r²SCAN+rVV10 predicts that one adsorbed Cu atom on a (111)-oriented Al substrate compressed by 3% along both in-plane directions has a distance to the nearest Al atom (at the easiest hop's saddle) of 2.33 Å, a height above the clean surface's outermost atom (at the easiest hop's saddle) of 1.67 Å, a Bader charge (at the easiest hop's saddle) of -1.15 e and a magnitude of its Hirshfeld spin moment (at the easiest hop's saddle) of 0.00 μB.